[HSEsol] RbAgHgSe2 (space group C2/m), Ni substituting for Ag, 1 in 6: calculated gap between the highest occupied and lowest unoccupied levels = 0.826 eV, total magnetization of the cell = 1 μB, largest on-site spin moment = 0.923 μB
[GGA-PBEsol] β-As2Te3 (space group R-3m), Mn substituting for As, 1 in 14: calculated gap between the highest occupied and lowest unoccupied levels = 0.000 eV
[GGA-PBEsol] potassium hydrogen selenite (KHSeO3) (space group No. 2), point defect Cl_O (next to 1 H and 1 Se), on 1 of 12 sublattice sites: calculated gap between the highest occupied and lowest unoccupied levels = 0.784 eV
[r²SCAN] Sn2Si3 (space group No. 119), neutral point defect Vac_Si (site 3 of 3), supercell of 30 atoms: calculated gap between the highest occupied and lowest unoccupied levels = 0.000 eV
[GGA-PBEsol] In3NPAs (space group No. 8), point defect O_P (site 1 of 2), on 1 of 6 sublattice sites: calculated gap between the highest occupied and lowest unoccupied levels = 0.000 eV
[evGW@r2SCAN] tetragonal barium molybdate, point defect Mn_Mo, on 1 of 4 sublattice sites: calculated gap between the highest occupied and lowest unoccupied levels = 3.383 eV
[HSE12s] VB2F8 (space group No. 12), point defect O_F (site 3 of 3), O doping level: 12.5%: calculated gap between the highest occupied and lowest unoccupied levels = 4.862 eV, total magnetization of the cell = 2 μB, largest on-site spin moment = 1.604 μB
[GGA-PBEsol] fergusonite YNbO4 (space group C2/c), C substituting for O (4-fold site), 1 in 16: calculated gap between the highest occupied and lowest unoccupied levels = 0.710 eV